DFT results

hybrid DFT (HSE06) run on CaCuAs (P-62m, No. 189), (10-10) facet, film thickness 11.7 Å finished: theoretical smallest valence-to-conduction band gap at the same k-point = 0.439 eV
DFT-LDA run on Mg2Zn3S2Te3 (R3m), (11-20) surface, 8.4 Å film finished: theoretical smallest valence-to-conduction band gap at the same k-point = 2.162 eV